According to LAK, TiSiS4 (Cmmm) has an average DOS within approximately ±0.4 eV of the Fermi level of 0.124 states/eV per atom.
At the PET-OMat-S (machine-learned potential) level, Ag<sub>2</sub>InSn (#13) (4 + 4 superlattice) shows an average volume per atom of 22.2 Å3/atom.
According to HSE06, a sheet of Bi2Se3 has a theoretical minimum direct band gap of 1.801 eV.
At the TPSS level, HfMoN<sub>2</sub> (#187) shows an average DOS within approximately ±0.4 eV of the Fermi level of 0.283 states/eV per atom.
According to PBE, SnPbSTe (#6) (1 + 1 superlattice) has a ρ of 6.196 g cm⁻³, a mean nearest-neighbor separation of 2.850 angstrom, a unit-cell parameter a of 4.689 angstrom, a b of 4.352 angstrom, a lattice parameter c of 6.384 angstrom and a cell angle beta (conventional cell) of 92.57 °.
At the MACE-MPA-0 (machine-learned potential) level, Al4SbAsBi2 (P-4m2) (1 + 1 superlattice) shows a G<sub>VRH</sub> of 20.11 GPa, an aggregate Young's modulus Y (VRH) of 53.28 GPa, a C<sub>11</sub> of 77.98 GPa, a C<sub>12</sub> of 28.77 GPa, a C<sub>13</sub> of 42.21 GPa and a C<sub>33</sub> of 73.85 GPa.
According to PBE, Hg<sub>2</sub>MgZnSe<sub>2</sub>Te<sub>2</sub> (#25) (1 + 1 superlattice) has an average distance from Mg to its 4 nearest neighbors of 2.702 angstrom.
At the PBE0@PBE level, In3AlAs2P2 (Cm) (4 + 4 superlattice) shows a theoretical E<sub>gap</sub> of 1.98 eV.
According to rev-vdW-DF2, an ultrathin sheet of GeSb<sub>2</sub>Te<sub>4</sub> (two layers, parallel, Te over Sb) has a unit-cell parameter a of 4.242 angstrom, a mean nearest-neighbor separation of 2.982 angstrom, a vertical distance between the top and bottom atoms of 25.34 angstrom and a distance between the centres of the two layers of 14.23 angstrom.
At the MS2 level, Hf2Zr2CN3 (Cm) (4 + 4 superlattice) shows an average DOS within approximately ±0.4 eV of the Fermi level of 0.270 states/eV per atom.
At the PBEsol level, Cu<sub>4</sub>CoNiSn<sub>2</sub> (#12) (2 + 2 superlattice) (remark: doubtful: it includes the strain energy of another functional's geometry) shows an E<sub>form</sub> of -0.03 eV/atom.
According to PBEsol, NiAgCu<sub>2</sub> (#139) has a theoretical E<sub>gap</sub> of 0.00 eV.